DFT (LDA) gives Mo10Si5P [C2, #5] a mean density of states in a window of roughly ±0.4 eV centred on E_F of 0.716 states/eV per atom. r2SCAN+D3(BJ)-ATM gives a N-for-S substitution in Hf2CS [R3m, #160] (dopant: N, 6.25%) a mean density of states in a window of roughly ±0.4 eV centred on E_F of 0.099 states/eV per atom.